Calculations on Hg₄Pb₄SSe₇ (space group P3m1, No. 156) with HSE06 yield an energy of mixing from PbHgS2 and PbHgSe2 in the P3m1 structure of 5.969 meV/atom.